Formula; Symmetry; Functional; Remark; Result
tetragonal TiNb₂Cd; P4₂/mmc; DFT (r2SCAN); -; "volumetric mass density 7.913 g/cm³; average distance from each atom to its closest neighbor 2.680 angstrom; cell parameter a 5.221 angstrom; c-axis length 5.329 angstrom; mean Cd-site bond distance (CN = 12) 2.939 angstrom"
Bi2CN2O2; P-3m1; vdW-DF-C09; -; electron band mass 0.66 m_e
Cd2HgSe2Te; P3m1; DFT-PBEsol; -; formation energy per atom -0.39 eV/atom
cubic TlHgF₃; Pm-3m; DFT (r2SCAN); doubtful; hole effective mass (harmonic mean over directions) 0.837 m_e